Computed values

r²SCAN gives the Σ3 (112)[1-10] symmetric tilt CSL boundary in CsCl-type IrAl with Ir substituted by Al (boundary-plane supercell of 0.88 nm² containing one antisite atom) (remark: not checked against measurements) a segregation energy from a substitutional site in bulk IrAl (negative if bound) (most stable site) of -1.13 eV.